r²SCAN with spin-orbit coupling, by independent particles and with the shift to HSE06's gap, at long wavelengths gives Mg$_{2}$Zn$_{5}$Al$_{2}$O$_{14}$H$_{14}$Br$_{4}$Cl$_{2}$F$_{4}$ (No. 2) (gap: HSE06, wavelength: 589, thickness: 500) a long-wave refractive index by independent particles with spin-orbit coupling of 1.81 and a long-wave birefringence by independent particles with spin-orbit coupling of 0.622.